r2SCAN on HSE06 geometries predicts that Sb incorporated on the Si sublattice (Sb(Si)) in low quartz (SiO2) (charge 0, spin 1/2, about C1 symmetry) has a sum of O atomic spin populations of 0.62 electrons, a sum of Sb atomic spin populations of 0.38 electrons and a sum of Si atomic spin populations of 0.01 electrons.
PBEsol predicts that randomly placed Ti atoms on Hf sites in HfN [Fm-3m] (2.9 per 100 lattice sites, or 6% of the Hf sites) has a typical dNN(Ti–Ti) of 4.78 angstrom, a typical interatomic distance from titanium to the closest hafnium atom of 3.12 angstrom, a typical interatomic distance from titanium to the closest nitrogen atom of 2.21 angstrom, a typical dNN(Hf–Hf) of 3.15 angstrom, a typical interatomic distance from hafnium to the closest nitrogen atom of 2.23 angstrom and a typical dNN(N–N) of 3.15 angstrom.
HSE06 gives C on O's site next to N on O's site in monoclinic HfO2 [P21/c] (in its lowest form at each charge) (remark: the supercell may bias an open shell's anisotropy; not checked against measurements) a sensitivity of the defect formation energy to biaxial tensile strain in the (001) plane, charge state +2, electron chemical potential at the VBM of -38 meV/% and a dE_f/dε (uniaxial stress ∥ [100], tensile ε > 0, q = +2, EF = E_VBM) of -3 meV/%.
r2SCAN + transition-state theory predicts that oxygen vacancy, amorphous InGaZnO4, 3 K/ps cooling (168-atom sample no. 1) (remark: a learned potential made the glass; not checked against measurements) has a log D (base 10, D in cm²/s) for the +2 charge state at 100 °C of -21.0, a log D (base 10, D in cm²/s) for the +2 charge state at 200 °C of -16.6, a log D (base 10, D in cm²/s) for the +2 charge state at 300 °C of -13.7 and a log D (base 10, D in cm²/s) for the +2 charge state at 400 °C of -11.8.